We ran PBEsol on a 2D sheet of ZrSiTe (zirconium silicon telluride) (uniaxial Δa/a_0 = +3% at fixed transverse dimensions, with a the shortest lattice vector) and found that its uniaxial stress, positive in tension is 5.059 N/m.

We ran PBEsol on GaAlO3 [Pnma] and found that its onset of strong absorption (10 per μm) is 4.175 eV, its reflectance at 589 nm is 12.70 %, its refractive index at 589 nm is 2.107, its extinction coefficient at 589 nm is 0.000, its refractive index at 193 nm is 2.344 and its extinction coefficient at 193 nm is 0.680.

When LiGeBiSe3 [P3m1] (P3m1 order with 50% unlike pairs) is calculated with BLYP, the energy of formation is -0.56 eV/atom.

We ran r²SCAN0 on Hf2CN4 [P-3m1] ((0001) in-plane biaxial strain of +1%) and found that its theoretical smallest direct gap is 4.712 eV.

We ran PBEsol on Gd2Zn2In [P4/mbm] (at the lattice parameters of Gd2Cu2In) and found that its theoretical band gap is 0.00 eV.

When Pb7S5Se2 [R-3m] is calculated with r2SCAN (remark: doubtful), the hole mass (harmonic mean over directions) is 0.154 m_e.

We ran LAK on Ni2Pd4Cu3Sn3 [P3m1] (remark: doubtful: it includes the strain energy of another functional's geometry) and found that its energy of formation is -0.11 eV/atom.

When Mn5InAl4 [P4/mmm] is calculated with PBEsol, the net moment is 1.15 μB/atom.

We ran r2SCAN on CrPt2Al4 [R-3m] and found that its volume is 15.3 Å³/atom.

When dry ice (carbon dioxide) (1.5 GPa) is calculated with v2-sregTM (remark: doubtful), the hole mass (harmonic mean over directions) is 4.241 m_e.

We ran r2SCAN on Zn2SbTi3O8 [R-3m] and found that its elastic constant C33 is 323.4 GPa, its elastic constant C44 is 62.36 GPa, its Poisson's ratio (Hill average) is 0.321, its longitudinal speed of sound in a polycrystal is 6.692 km/s, its transverse speed of sound in a polycrystal is 3.433 km/s and its elastic Debye temperature is 507.2 K.

When AsOF [P21] ((010) in-plane biaxial strain of -1%) is calculated with PBEsol+D3(BJ), the hole mass (harmonic mean over directions) is 1.776 m_e.

We ran SevenNet-0 (machine-learned potential) on ScTiTaO6 [P-31c] and found that its shear modulus (Hill average) is 74.12 GPa, its Young's modulus (Hill average) is 192.9 GPa, its elastic constant C11 is 304.6 GPa, its elastic constant C12 is 142.8 GPa, its elastic constant C13 is 109.2 GPa and its elastic constant C33 is 186.1 GPa.

We ran rev-vdW-DF2 on NbPtS2TeSe [P1] (P1-type order, 60% pairs of dissimilar atoms) and found that its density of states within about 0.4 eV of the Fermi level is 0.506 states/eV per atom and its energy relative to the P1 order with 80% unlike pairs is 1.431 meV/atom.

We ran SCAN on Sc4Te3Se [Cmmm] (-1.2% uniaxial strain along [100]) and found that its density of states within about 0.2 eV of the Fermi level is 0.607 states/eV per atom.

When AlN [Fm-3m] (-2% uniaxial strain along [110]) is calculated with HSE06, the density is 4.215 g/cm³, the mean distance to the nearest neighbour is 1.993 Å, the shortest distance from N to its first shell of neighbours is 1.993 Å, the longest distance from N to its first shell of neighbours is 2.033 Å and the mean transverse strain is 0.321 %. Experiment gives unstrained AlN (P63mc) a density of 3.24 g/cm³.

We ran LDA on CaIn [Pm-3m] and found that its density of states within about 0.2 eV of the Fermi level is 0.478 states/eV per atom, its mean Fermi velocity is 8.630 10⁵ m/s, its shear modulus (Hill average) is 23.10 GPa, its Young's modulus (Hill average) is 58.76 GPa, its elastic constant C11 is 54.26 GPa and its elastic constant C12 is 37.23 GPa.

We ran GLLB-SC on Cs2AuBi [Cmcm] (+3% biaxial strain in the (100) plane, other dimensions held) and found that its theoretical band gap is 1.87 eV.

When RbCeS2 [R-3m] (+6.75% [11-20]/[0001] shear strain) is calculated with LDA (VWN), the net moment is 0.25 μB/atom.

We ran rev-vdW-DF2 on γ-InSe [R3m] (+1% uniaxial strain along [1-100]) and found that its volume is 30.0 Å³/atom.

We ran PBEsol on Ba2Ni2Al [Immm] (at the lattice parameters of Ca2Ni2Al) and found that its density of states within about 0.2 eV of the Fermi level is 0.677 states/eV per atom.

When Hf3Pb [Cmcm] is calculated with BEEF-vdW (remark: doubtful), the density of states within about 0.2 eV of the Fermi level is 0.855 states/eV per atom.

We ran SevenNet-l3i5 (machine-learned potential) on MoAu5 [P2/m] and found that its shear modulus (Hill average) is 15.63 GPa, its Young's modulus (Hill average) is 45.20 GPa, its Poisson's ratio (Hill average) is 0.446, its longitudinal speed of sound in a polycrystal is 3.106 km/s, its transverse speed of sound in a polycrystal is 0.970 km/s and its elastic Debye temperature is 125.5 K.

When AuPd2AgSn2 [P3m1] is calculated with AM05, the density of states within about 0.2 eV of the Fermi level is 0.334 states/eV per atom.

We ran r2SCAN on LiHf2Cl6 [P-31m] (2 GPa) and found that its volume is 20.6 Å³/atom.

We ran HSE06 on ordered Cd0.6Hg0.4S0.6Te0.4 [I-4m2] (+2.4% uniaxial strain parallel to [001]) and found that its theoretical smallest direct gap is 0.644 eV, its energy relative to the unstrained cell is 1.344 meV/atom and its uniaxial stress, positive in tension is 0.667 GPa.

When SrMnGa3 [Pm-3m] is calculated with AK13, the net moment is 0.00 μB/atom.

When ordered In0.6Al0.4Sb0.6As0.4 [Cm] is calculated with WC (remark: doubtful: it includes the strain energy of another functional's geometry), the energy of formation is -0.16 eV/atom.

We ran PBEsol on ordered In0.6Ga0.4P0.4As0.6 [Cm] and found that its theoretical smallest direct gap is 0.164 eV.

When MgVS2 [C2/m] is calculated with HSE06, the largest spin moment on one atom is 2.600 μB.

We ran LAK on CdAs2 [Pna21] (remark: doubtful: it includes the strain energy of another functional's geometry) and found that its energy of formation is -0.18 eV/atom. Experimentally, CdAs2 (I4122) has a formation enthalpy of -18 kJ/mol.

We ran HSE06 on SrCaBeP2 [Cmc21] and found that its theoretical smallest direct gap is 1.765 eV.